Relaxed structures from a DFT study of NbCl5 adsorbed on TiN(111), with a full layer of NH in the places of the next N

They can include metastable forms and reference structures, such as a clean host or a free molecule. Learned potentials proposed many of the starting structures, and made any amorphous part.

A slab (Cl5H12N48NbO12Ti48), relaxed in r2SCAN+rVV10 with the first 48 atoms held:
126
Lattice="10.3475 0 0 -5.1737 8.9612 0 0 0 31" pbc="T T F"
O 1.725 0 5
O 6.898 0 5
O -0.862 1.494 5
O 4.311 1.494 5
O 1.725 2.987 5
O 6.898 2.987 5
O -0.862 4.481 5
O 4.311 4.481 5
O -3.449 5.974 5
O 1.725 5.974 5
O -0.862 7.468 5
O 4.311 7.468 5
Ti 3.449 0 5.95
Ti 8.623 0 5.95
Ti 0.862 1.494 5.95
Ti 6.036 1.494 5.95
Ti -1.725 2.987 5.95
Ti 3.449 2.987 5.95
Ti 0.862 4.481 5.95
Ti 6.036 4.481 5.95
Ti -1.725 5.974 5.95
Ti 3.449 5.974 5.95
Ti -4.311 7.468 5.95
Ti 0.862 7.468 5.95
N 0 0 7.17
N 5.174 0 7.17
N 2.587 1.494 7.17
N 7.761 1.494 7.17
N 0 2.987 7.17
N 5.174 2.987 7.17
N -2.587 4.481 7.17
N 2.587 4.481 7.17
N 0 5.974 7.17
N 5.174 5.974 7.17
N -2.587 7.468 7.17
N 2.587 7.468 7.17
Ti 1.725 0 8.389
Ti 6.898 0 8.389
Ti -0.862 1.494 8.389
Ti 4.311 1.494 8.389
Ti 1.725 2.987 8.389
Ti 6.898 2.987 8.389
Ti -0.862 4.481 8.389
Ti 4.311 4.481 8.389
Ti -3.449 5.974 8.389
Ti 1.725 5.974 8.389
Ti -0.862 7.468 8.389
Ti 4.311 7.468 8.389
N 3.449 0 9.61
N 8.622 0 9.61
N 0.863 1.494 9.609
N 6.036 1.494 9.609
N -1.725 2.988 9.611
N 3.449 2.988 9.61
N 0.862 4.481 9.611
N 6.037 4.481 9.61
N -1.724 5.974 9.61
N 3.45 5.975 9.609
N -4.311 7.468 9.61
N 0.862 7.468 9.61
Ti 0.002 0.003 10.828
Ti 5.176 0.002 10.831
Ti 2.586 1.495 10.828
Ti 7.758 1.495 10.831
Ti 0.001 2.987 10.831
Ti 5.176 2.989 10.83
Ti -2.585 4.482 10.833
Ti 2.589 4.485 10.831
Ti -0.001 5.975 10.833
Ti 5.173 5.974 10.831
Ti -2.586 7.467 10.831
Ti 2.586 7.467 10.829
N 1.724 0.003 12.048
N 6.897 0 12.05
N -0.86 1.496 12.047
N 4.314 1.494 12.044
N 1.723 2.987 12.047
N 4.313 4.483 12.05
N 4.311 7.466 12.044
N 6.898 2.988 12.053
N -0.862 4.482 12.052
N -3.449 5.973 12.05
N 1.725 5.975 12.053
N -0.861 7.467 12.051
Ti 3.452 0.002 13.283
Ti 8.625 0.006 13.276
Ti 0.867 1.495 13.307
Ti 6.039 1.499 13.3
Ti -1.72 2.992 13.293
Ti 3.451 2.993 13.278
Ti 0.864 4.484 13.293
Ti 6.037 4.486 13.297
Ti -1.723 5.981 13.299
Ti 3.451 5.979 13.3
Ti -4.306 7.472 13.285
Ti 0.865 7.475 13.297
N 5.173 0.003 14.35
N 2.591 1.495 14.338
N 7.762 1.494 14.345
N 2.588 4.48 14.345
N 5.173 5.977 14.349
N -2.586 7.468 14.345
N 5.172 8.959 14.338
N 0.001 2.987 14.351
N 5.169 2.985 14.353
N -2.587 4.482 14.355
N 0 5.975 14.355
N 2.593 7.472 14.353
H 5.085 8.899 15.349
H 5.11 0.007 15.364
H 2.675 1.527 15.351
H 7.81 1.468 15.36
H 0.009 2.961 15.369
H 5.137 2.97 15.369
H 2.571 4.419 15.36
H 7.762 4.471 15.371
H -0.005 5.96 15.371
H 5.189 6.025 15.365
H -2.611 7.495 15.363
H 2.608 7.485 15.369
Cl 3.476 0.188 17.484
Cl 9.431 1.335 17.475
Cl 1.847 2.956 17.471
Cl 5.886 7.525 17.478
Nb 1.279 0.762 18.133
Cl 1.269 0.779 20.372

A slab (Cl5H12N48NbO12Ti48), relaxed in r2SCAN+rVV10 with the first 48 atoms held:
126
Lattice="10.3475 0 0 -5.1737 8.9612 0 0 0 31" pbc="T T F"
O 1.725 0 5
O 6.898 0 5
O -0.862 1.494 5
O 4.311 1.494 5
O 1.725 2.987 5
O 6.898 2.987 5
O -0.862 4.481 5
O 4.311 4.481 5
O -3.449 5.974 5
O 1.725 5.974 5
O -0.862 7.468 5
O 4.311 7.468 5
Ti 3.449 0 5.95
Ti 8.623 0 5.95
Ti 0.862 1.494 5.95
Ti 6.036 1.494 5.95
Ti -1.725 2.987 5.95
Ti 3.449 2.987 5.95
Ti 0.862 4.481 5.95
Ti 6.036 4.481 5.95
Ti -1.725 5.974 5.95
Ti 3.449 5.974 5.95
Ti -4.311 7.468 5.95
Ti 0.862 7.468 5.95
N 0 0 7.17
N 5.174 0 7.17
N 2.587 1.494 7.17
N 7.761 1.494 7.17
N 0 2.987 7.17
N 5.174 2.987 7.17
N -2.587 4.481 7.17
N 2.587 4.481 7.17
N 0 5.974 7.17
N 5.174 5.974 7.17
N -2.587 7.468 7.17
N 2.587 7.468 7.17
Ti 1.725 0 8.389
Ti 6.898 0 8.389
Ti -0.862 1.494 8.389
Ti 4.311 1.494 8.389
Ti 1.725 2.987 8.389
Ti 6.898 2.987 8.389
Ti -0.862 4.481 8.389
Ti 4.311 4.481 8.389
Ti -3.449 5.974 8.389
Ti 1.725 5.974 8.389
Ti -0.862 7.468 8.389
Ti 4.311 7.468 8.389
N 3.45 0.001 9.61
N 8.623 0.001 9.611
N 0.862 1.494 9.611
N 6.037 1.494 9.61
N -1.724 2.987 9.61
N 3.45 2.988 9.609
N 0.862 4.481 9.61
N 6.036 4.481 9.61
N -1.724 5.974 9.61
N 3.449 5.975 9.61
N -4.311 7.469 9.609
N 0.862 7.468 9.609
Ti 0.001 0 10.831
Ti 5.176 0.002 10.83
Ti 2.589 1.498 10.831
Ti 7.762 1.495 10.834
Ti 0 2.988 10.834
Ti 5.173 2.987 10.83
Ti -2.585 4.48 10.831
Ti 2.586 4.48 10.83
Ti 0.002 5.976 10.831
Ti 5.176 5.977 10.828
Ti -2.588 7.469 10.828
Ti 2.584 7.469 10.831
N 1.722 0 12.047
N 4.313 1.496 12.05
N 4.311 4.479 12.044
N -3.45 5.977 12.048
N 1.723 5.975 12.05
N -0.86 7.468 12.044
N 4.314 7.47 12.047
N 6.898 0 12.053
N -0.862 1.494 12.052
N 1.725 2.988 12.053
N 6.899 2.986 12.05
N -0.861 4.48 12.05
Ti 3.451 0.006 13.277
Ti 8.627 0.005 13.293
Ti 0.864 1.497 13.292
Ti 6.036 1.499 13.297
Ti -1.724 2.995 13.3
Ti 3.451 2.991 13.301
Ti 0.865 4.487 13.297
Ti 6.041 4.485 13.284
Ti -1.722 5.976 13.283
Ti 3.451 5.98 13.276
Ti -4.307 7.469 13.308
Ti 0.866 7.473 13.301
N 2.588 1.493 14.345
N 5.173 2.99 14.349
N -2.585 4.481 14.345
N 0 5.977 14.349
N 5.172 5.973 14.338
N -2.584 7.47 14.337
N 2.588 7.468 14.345
N 0 0 14.351
N 7.761 1.495 14.355
N 0 2.988 14.355
N 2.593 4.485 14.353
N -0.005 8.959 14.353
H 5.086 5.909 15.349
H -2.496 7.499 15.35
H 2.572 1.429 15.359
H 7.762 1.484 15.371
H -0.004 2.974 15.371
H 5.19 3.037 15.365
H 2.608 4.501 15.369
H 7.734 4.507 15.363
H -0.064 5.977 15.364
H 2.638 7.441 15.36
H -0.039 8.944 15.369
H 5.184 8.936 15.369
Cl 5.92 4.526 17.476
Cl -1.693 6.195 17.481
Cl 4.241 7.264 17.473
Cl -3.372 8.935 17.462
Nb 6.447 6.732 18.13
Cl 6.44 6.746 20.37

A slab (Cl5H12N48NbO12Ti48, net moment 0.9 μB), relaxed in r2SCAN+rVV10 with the first 48 atoms held:
126
Lattice="10.3475 0 0 -5.1737 8.9612 0 0 0 31" pbc="T T F"
O 1.725 0 5
O 6.898 0 5
O -0.862 1.494 5
O 4.311 1.494 5
O 1.725 2.987 5
O 6.898 2.987 5
O -0.862 4.481 5
O 4.311 4.481 5
O -3.449 5.974 5
O 1.725 5.974 5
O -0.862 7.468 5
O 4.311 7.468 5
Ti 3.449 0 5.95
Ti 8.623 0 5.95
Ti 0.862 1.494 5.95
Ti 6.036 1.494 5.95
Ti -1.725 2.987 5.95
Ti 3.449 2.987 5.95
Ti 0.862 4.481 5.95
Ti 6.036 4.481 5.95
Ti -1.725 5.974 5.95
Ti 3.449 5.974 5.95
Ti -4.311 7.468 5.95
Ti 0.862 7.468 5.95
N 0 0 7.17
N 5.174 0 7.17
N 2.587 1.494 7.17
N 7.761 1.494 7.17
N 0 2.987 7.17
N 5.174 2.987 7.17
N -2.587 4.481 7.17
N 2.587 4.481 7.17
N 0 5.974 7.17
N 5.174 5.974 7.17
N -2.587 7.468 7.17
N 2.587 7.468 7.17
Ti 1.725 0 8.389
Ti 6.898 0 8.389
Ti -0.862 1.494 8.389
Ti 4.311 1.494 8.389
Ti 1.725 2.987 8.389
Ti 6.898 2.987 8.389
Ti -0.862 4.481 8.389
Ti 4.311 4.481 8.389
Ti -3.449 5.974 8.389
Ti 1.725 5.974 8.389
Ti -0.862 7.468 8.389
Ti 4.311 7.468 8.389
N 3.45 0 9.609
N 8.622 0.001 9.61
N 0.863 1.495 9.608
N 6.036 1.494 9.609
N -1.725 2.988 9.611
N 3.45 2.989 9.61
N 0.863 4.482 9.611
N 6.037 4.481 9.61
N -1.724 5.973 9.61
N 3.45 5.976 9.609
N -4.311 7.468 9.609
N 0.862 7.468 9.611
Ti 0.002 0.004 10.825
Ti 5.176 0.002 10.83
Ti 2.585 1.495 10.824
Ti 7.757 1.495 10.83
Ti 0.001 2.987 10.829
Ti 5.177 2.989 10.829
Ti -2.585 4.482 10.833
Ti 2.59 4.486 10.83
Ti 0 5.975 10.833
Ti 5.173 5.974 10.829
Ti -2.584 7.467 10.829
Ti 2.586 7.467 10.829
N 1.724 0.003 12.045
N -0.86 1.496 12.045
N 4.315 1.494 12.043
N 1.723 2.987 12.045
N -3.448 5.973 12.05
N 4.31 7.466 12.043
N 6.897 0.001 12.051
N 6.898 2.987 12.054
N -0.862 4.482 12.052
N 4.313 4.483 12.05
N 1.726 5.976 12.054
N -0.861 7.467 12.05
Ti 3.452 0.003 13.283
Ti 8.627 0.006 13.278
Ti 0.867 1.495 13.309
Ti 6.042 1.499 13.307
Ti -1.719 2.993 13.294
Ti 3.451 2.992 13.276
Ti 0.863 4.484 13.296
Ti 6.036 4.486 13.3
Ti -1.724 5.984 13.303
Ti 3.45 5.976 13.307
Ti -4.306 7.472 13.283
Ti 0.866 7.476 13.301
N 5.173 0.004 14.349
N 10.345 0.001 14.332
N 2.591 1.495 14.332
N 7.764 1.494 14.344
N 0.003 2.988 14.348
N 2.588 4.48 14.343
N 5.173 5.977 14.347
N -2.588 7.468 14.341
N 5.168 2.985 14.352
N -2.586 4.482 14.354
N 0 5.976 14.355
N 2.594 7.472 14.353
H 2.668 1.534 15.347
H 5.098 8.89 15.346
H 5.089 0.008 15.363
H 7.835 1.465 15.359
H 0.006 2.94 15.367
H 5.124 2.972 15.368
H 2.565 4.397 15.357
H 7.765 4.47 15.371
H -0.006 5.962 15.371
H 5.2 6.043 15.363
H -2.608 7.516 15.36
H 2.618 7.489 15.369
Cl -0.855 1.52 17.395
Cl 2.049 2.908 17.421
Cl 5.696 7.564 17.429
Cl -1.746 8.951 17.403
Nb 1.286 0.757 18.114
Cl 1.282 0.762 20.355

A slab (Cl5H12N48NbO12Ti48, net moment 0.7 μB), relaxed in rev-vdW-DF2 with the first 48 atoms held:
126
Lattice="10.362 0 0 -5.181 8.9737 0 0 0 31.0434" pbc="T T F"
O 1.727 0 5.007
O 6.908 0 5.007
O -0.863 1.496 5.007
O 4.317 1.496 5.007
O 1.727 2.991 5.007
O 6.908 2.991 5.007
O -0.863 4.487 5.007
O 4.317 4.487 5.007
O -3.454 5.982 5.007
O 1.727 5.982 5.007
O -0.863 7.479 5.007
O 4.317 7.479 5.007
Ti 3.454 0 5.958
Ti 8.635 0 5.958
Ti 0.863 1.496 5.958
Ti 6.045 1.496 5.958
Ti -1.727 2.991 5.958
Ti 3.454 2.991 5.958
Ti 0.863 4.487 5.958
Ti 6.045 4.487 5.958
Ti -1.727 5.982 5.958
Ti 3.454 5.982 5.958
Ti -4.317 7.479 5.958
Ti 0.863 7.479 5.958
N 0 0 7.18
N 5.181 0 7.18
N 2.591 1.496 7.18
N 7.772 1.496 7.18
N 0 2.991 7.18
N 5.181 2.991 7.18
N -2.591 4.487 7.18
N 2.591 4.487 7.18
N 0 5.982 7.18
N 5.181 5.982 7.18
N -2.591 7.479 7.18
N 2.591 7.479 7.18
Ti 1.727 0 8.401
Ti 6.908 0 8.401
Ti -0.863 1.496 8.401
Ti 4.317 1.496 8.401
Ti 1.727 2.991 8.401
Ti 6.908 2.991 8.401
Ti -0.863 4.487 8.401
Ti 4.317 4.487 8.401
Ti -3.454 5.982 8.401
Ti 1.727 5.982 8.401
Ti -0.863 7.479 8.401
Ti 4.317 7.479 8.401
N 3.455 0 9.622
N 8.634 0.001 9.623
N 0.864 1.497 9.621
N 6.044 1.496 9.623
N -1.727 2.992 9.624
N 3.455 2.993 9.623
N 0.864 4.488 9.624
N 6.045 4.488 9.623
N -1.726 5.982 9.623
N 3.454 5.984 9.623
N -4.317 7.478 9.622
N 0.863 7.478 9.624
Ti 0.002 0.004 10.843
Ti 5.184 0.002 10.847
Ti 2.59 1.497 10.842
Ti 7.769 1.497 10.847
Ti 0.001 2.992 10.846
Ti 5.184 2.993 10.846
Ti -2.589 4.489 10.849
Ti 2.593 4.492 10.846
Ti 0 5.984 10.849
Ti 5.18 5.983 10.846
Ti -2.588 7.478 10.845
Ti 2.59 7.478 10.846
N 1.726 0.003 12.062
N 6.907 0.001 12.068
N -0.862 1.498 12.062
N 4.321 1.496 12.061
N 1.725 2.992 12.062
N 6.908 2.992 12.07
N -0.863 4.488 12.067
N 4.319 4.49 12.067
N -3.453 5.981 12.066
N 1.728 5.984 12.07
N -0.861 7.478 12.066
N 4.316 7.477 12.061
Ti 3.455 0.002 13.296
Ti 8.637 0.005 13.294
Ti 0.868 1.496 13.319
Ti 6.049 1.5 13.319
Ti -1.723 2.995 13.305
Ti 3.456 2.995 13.29
Ti 0.864 4.489 13.309
Ti 6.045 4.491 13.313
Ti -1.727 5.989 13.313
Ti 3.455 5.984 13.318
Ti -4.313 7.481 13.296
Ti 0.865 7.485 13.314
N -0.002 0.001 14.363
N 5.179 0.003 14.378
N 2.594 1.495 14.361
N 7.775 1.496 14.374
N 0.004 2.993 14.374
N 5.176 2.99 14.38
N -2.589 4.488 14.38
N 2.591 4.485 14.373
N -0.001 5.985 14.381
N 5.181 5.986 14.376
N -2.593 7.477 14.367
N 2.597 7.482 14.38
H 5.109 0.006 15.402
H 2.662 1.548 15.385
H 7.828 1.473 15.399
H -0.009 2.948 15.401
H 5.136 2.982 15.405
H 2.573 4.418 15.397
H -2.585 4.478 15.405
H -0.007 5.971 15.407
H 5.206 6.038 15.401
H -2.595 7.515 15.394
H 2.613 7.494 15.406
H 5.116 8.906 15.385
Cl -0.719 1.69 17.509
Cl -1.792 8.75 17.515
Cl 2.3 2.805 17.562
Cl 5.553 7.636 17.562
Nb 1.335 0.734 18.215
Cl 1.332 0.737 20.463

A slab (Cl5H12N48NbO12Ti48, net moment 0.8 μB), relaxed in vdW-DF2 with the first 48 atoms held:
126
Lattice="10.6041 0 0 -5.3021 9.1834 0 0 0 31.7688" pbc="T T F"
O 1.768 0 5.124
O 7.069 0 5.124
O -0.883 1.531 5.124
O 4.418 1.531 5.124
O 1.768 3.061 5.124
O 7.069 3.061 5.124
O -0.883 4.592 5.124
O 4.418 4.592 5.124
O -3.535 6.122 5.124
O 1.768 6.122 5.124
O -0.883 7.653 5.124
O 4.418 7.653 5.124
Ti 3.534 0 6.098
Ti 8.837 0 6.098
Ti 0.883 1.531 6.098
Ti 6.186 1.531 6.098
Ti -1.768 3.061 6.098
Ti 3.534 3.061 6.098
Ti 0.883 4.592 6.098
Ti 6.186 4.592 6.098
Ti -1.768 6.122 6.098
Ti 3.534 6.122 6.098
Ti -4.418 7.653 6.098
Ti 0.883 7.653 6.098
N 0 0 7.348
N 5.302 0 7.348
N 2.651 1.531 7.348
N 7.953 1.531 7.348
N 0 3.061 7.348
N 5.302 3.061 7.348
N -2.651 4.592 7.348
N 2.651 4.592 7.348
N 0 6.122 7.348
N 5.302 6.122 7.348
N -2.651 7.653 7.348
N 2.651 7.653 7.348
Ti 1.768 0 8.597
Ti 7.069 0 8.597
Ti -0.883 1.531 8.597
Ti 4.418 1.531 8.597
Ti 1.768 3.061 8.597
Ti 7.069 3.061 8.597
Ti -0.883 4.592 8.597
Ti 4.418 4.592 8.597
Ti -3.535 6.122 8.597
Ti 1.768 6.122 8.597
Ti -0.883 7.653 8.597
Ti 4.418 7.653 8.597
N 3.535 0 9.847
N 8.836 0.001 9.847
N 0.884 1.532 9.845
N 6.185 1.531 9.846
N -1.768 3.062 9.848
N 3.535 3.063 9.847
N 0.884 4.593 9.848
N 6.186 4.592 9.848
N -1.766 6.122 9.847
N 3.535 6.123 9.846
N -4.418 7.653 9.847
N 0.884 7.653 9.848
Ti 0.003 0.005 11.094
Ti 5.306 0.004 11.1
Ti 2.648 1.532 11.094
Ti 7.948 1.532 11.098
Ti 0.002 3.061 11.098
Ti 5.306 3.061 11.099
Ti -2.649 4.596 11.101
Ti 2.654 4.599 11.099
Ti -0.002 6.124 11.102
Ti 5.299 6.122 11.099
Ti -2.648 7.651 11.097
Ti 2.651 7.651 11.098
N 1.766 0.003 12.339
N 7.067 0.001 12.346
N -0.882 1.532 12.339
N 4.422 1.531 12.339
N 1.766 3.062 12.34
N 7.069 3.061 12.348
N -0.883 4.593 12.345
N 4.419 4.595 12.346
N -3.534 6.121 12.344
N 1.769 6.124 12.349
N -0.882 7.652 12.345
N 4.417 7.651 12.338
Ti 3.537 0.003 13.608
Ti 8.838 0.006 13.605
Ti 0.887 1.532 13.642
Ti 6.191 1.536 13.644
Ti -1.764 3.066 13.617
Ti 3.536 3.066 13.604
Ti 0.885 4.594 13.623
Ti 6.186 4.597 13.629
Ti -1.767 6.13 13.636
Ti 3.536 6.125 13.642
Ti -4.412 7.656 13.608
Ti 0.887 7.66 13.629
N -0.001 0.002 14.671
N 5.299 0.003 14.692
N 2.654 1.531 14.671
N 7.956 1.531 14.685
N 0.003 3.062 14.684
N 5.297 3.059 14.694
N -2.649 4.592 14.694
N 2.651 4.591 14.685
N -0.001 6.123 14.695
N 5.302 6.127 14.69
N -2.653 7.652 14.678
N 2.658 7.657 14.693
H 5.241 0.002 15.712
H 8.016 1.514 15.705
H 2.714 1.561 15.69
H -0.014 3.041 15.706
H 5.262 3.058 15.714
H 2.634 4.53 15.705
H 7.96 4.577 15.714
H 0.001 6.111 15.716
H 5.324 6.176 15.71
H -2.657 7.694 15.7
H 2.678 7.676 15.714
H 5.237 9.106 15.687
Cl -0.922 1.796 17.898
Cl 2.161 2.935 17.929
Cl 5.5 7.886 17.949
Cl -2.019 9.027 17.898
Nb 1.181 0.822 18.622
Cl 1.185 0.829 20.906
